Formula; Space group; Case; Functional; Remark; Surface formation energy [J m⁻²]
TaNb6Mo2 (100); #12; 19.5 Å film; DFT (r2SCAN); -; 2.94
In2Al2PSb3; Cm; (010) surface, 8.7 Å film; HSEsol; doubtful: it includes the strain energy of another functional's geometry; 0.59